{"formula": "gaseous AlMe2(NEt2)", "case": "name: (diethylamido)dimethylaluminium", "xc": "B2GP-PLYP-D3(BJ)//ωB97X-D3(BJ)", "IE_v [eV]": 7.97}